Compound; Symmetry; Case; Method; Remark; Result
adsorbate-free Al (111) facet; -; Cl atom (bonded to W) of intact adsorbed WCl5, adsorption density 0.91 nm⁻²; r2SCAN ΔSCF on r2SCAN+rVV10 geometries; "not checked against measurements; may be in another magnetic state"; initial-state part of the Cl 2p3/2 shift (relative to Cl bonded to H in gaseous HCl, after adding the adsorbate-free surface's work function) -2.14 eV
zero-bias MIM junction of FE ZrO₂(111) (Pca2_1) with Ru(0001) on both sides; -; 6 cation planes thick, hcp Ru strained to fit the film, abrupt single-domain model, polarization counted from cubic fluorite, with 1/2 O added and 1/2 H added for each outermost cation at its top interface, polarized toward the top interface; r2SCAN+rVV10; not checked against measurements; out-of-plane electric field in the film (negative if it opposes the polarization) 4.1 MV/cm
MgO; No. 225; O-site C, net magnetization 2 μB (q = +2), 3 μB (q = +1); DD-r2SCAN; "one charge is never the lowest (negative U); such values missed their lab check"; relaxation energy (charge +1, from the geometry of charge +2) 5.22 eV
α-cristobalite SiO₂(101) surface with 4.9 single silanol groups per nm²; -; "band of the Mo-O stretch of O bonded to Mo and Si (mixed with the Si-O stretch of O bonded to Mo and Si; one mode per cell) at the reacting site before the step O-MoCl4* + H2S → O-MoCl3(SH)* + HCl (earlier: MoCl5 binds at O-H and loses Cl as HCl), computational cell 1.6 nm² in area"; DFT (PBEsol); -; mean length of the stretching bonds 1.792 Å